## Sn2PbGe3Te6 (P1)
PBEsol results
volume: 29 A^3/atom